Calculated properties

a-NiZr by DFT (r2SCAN) (remark: a learned potential made the glass) → harmonic cV at 100 K 0.225 J/(g K), harmonic cV at 150 K 0.275 J/(g K), harmonic cV at 200 K 0.298 J/(g K), harmonic cV at 250 K 0.310 J/(g K), harmonic cV at room temperature 0.317 J/(g K), harmonic cV at 400 K 0.323 J/(g K)
melt-quenched amorphous germanium-antimony-tellurium (32 at.% Ge, 27 at.% Sb and 41 at.% Te) by r²SCAN+rVV10 (remark: a learned potential made the glass) → harmonic cV at 500 K 0.227 J/(g K), harmonic cV at 600 K 0.228 J/(g K)
amorphous iron-zirconium-silicon (72 at.% Fe, 13 at.% Zr and 15 at.% Si) by DFT (r2SCAN) (remark: a learned potential made the glass) → harmonic cV at 500 K 0.428 J/(g K), harmonic cV at 600 K 0.433 J/(g K)
amorphous Mg38Al31Si31 oxide by r²SCAN+rVV10 (remark: a learned potential made the glass) → harmonic cV at 500 K 1.02 J/(g K), harmonic cV at 600 K 1.08 J/(g K)